Simulation summary

RuNi2Al3 intermetallic (P-3m1); MS-PBEl; electronic DOS in a window of about ±0.4 eV centered on the Fermi energy 0.497 states/eV per atom
Sc5HfZn6 intermetallic (Cmmm); r2SCAN+SOC; electronic DOS in a window of about ±0.4 eV centered on the Fermi energy 0.738 states/eV per atom